Simulation summary

Q: What does optB88-vdW give for ZnSb$_{2}$ (space group I4$_{1}$22) (on the lattice of CdSb2)?
A: The density of states within about 0.2 eV of the Fermi energy is 0.264 states/eV per atom.